Hf3Ti2S4Se6, isolated sheet by rev-vdW-DF2 -> VBM depth below vacuum 5.75 eV